Formula	Case	Theory	Remark	¹⁷O quadrupole coupling constant (C_Q) [MHz]
amorphous indium zinc oxide with an atomic In:Zn ratio of 1:3	O atom (bonded to 1 In and 3 Zn; 2.75 Å from the defect) at an O vacancy (charge +2; the missing O was bonded to 2 In and 2 Zn; nearest metals Zn at 2.1 Å, Zn at 2.5 Å, In at 2.5 Å, Zn at 2.9 Å and In at 2.9 Å)	LAK on r²SCAN geometries	such values missed their lab check; a learned potential made the glass; includes a lasting rearrangement of the glass	-2.16